At the LDA level, orthorhombic Rb2AgBi (Cmcm, orthorhombic) shows a bulk modulus B of 21 GPa.
At the PBEsol level, tetragonal Hf4NiAl (I422, tetragonal) shows a bulk modulus B of 128 GPa.
According to PET-OMAD-S (machine-learned potential), tetragonal IrCu (P4/nmm, tetragonal) has a bulk modulus B of 240 GPa.
At the PET-OMAD-S+D3(BJ) (machine-learned potential) level, orthorhombic InGa3Al2N6 (Pmm2, orthorhombic) shows a bulk modulus B of 182 GPa.